Simulation summary

Y2Mn2CoNiGe4 in C222 by HISS => magnetic moment 1.06 μB per atom
LiTl4Br3I2 in C2/m by rev-vdW-DF2 => hole mass (harmonic mean over directions) 0.562 m_e
ordered HgS0.2Se0.8 in R3m by PBEsol => formation energy -0.20 eV per atom
BiAlPAs in Cc by SOGGA11-X => volume 26.0 Å³ per atom
Ti2VCu in P42/mmc by HSE03 => density of states within about 0.4 eV of the Fermi level 0.806 states/eV per atom
ordered HfTa0.5Nb0.5Si0.75Ge0.25 in C2 by HSE06 => formation energy -0.75 eV per atom
GaAlS2Se in Cm, (100) in-plane biaxial strain of +1% by GW (G0W0@HSE06) => calculated band gap 3.63 eV
FeNbF6 in Fm-3m, -0.5% biaxial strain in the (001) plane by PBEsol => magnetic moment 0.38 μB per atom
K3EuBi2S6 in C2/m by PBEsol => density of states within about 0.4 eV of the Fermi level 0.774 states/eV per atom, spin polarisation near the Fermi level 76.54 %, shear modulus (Hill average) 22.71 GPa, Young's modulus (Hill average) 57.53 GPa, largest spin moment on one atom 6.378 μB, Poisson's ratio (Hill average) 0.266
AuGaSe2O8 in C2/m by r2SCAN (remark: doubtful: two programs disagree under PBEsol) => mean distance from the Au site to its 6 nearest neighbours 2.728 Å
ordered AuGaSe1.5S0.5 in Pm by rVV10 => calculated smallest direct gap 0.891 eV
Ca3SeSiC2 in Cmmm by TPSS (remark: doubtful: it includes the strain energy of another functional's geometry) => formation energy -0.34 eV per atom
CdGeN2 (cadmium germanium nitride) in I-42d by PBEsol => volume 13.0 Å³ per atom
La2MnCoSi6 in Amm2, -2.25% biaxial strain in the (001) plane by HSE06 => calculated band gap 0.00 eV
FrCs4HBr4 in I4/m by r2SCAN (remark: doubtful: the cell and its end members may not have kept one structure) => energy of mixing from Fr5HBr4 and Cs5HBr4 in the I4/m structure 0.582 meV/atom
MgCd5ZnTe7 in R3m by PBEsol (remark: without LO-TO splitting) => highest zone-center phonon 268 cm⁻¹